Simulation summary

Ta segregated at the Σ5 (310)[001] symmetric tilt grain boundary in fcc Rh, areal solute density 1/0.91 nm⁻²; r²SCAN (remark: this method missed its lab check); segregation energy at the preferred site with respect to the substitutional position in bulk Rh (negative = exothermic): -0.23 eV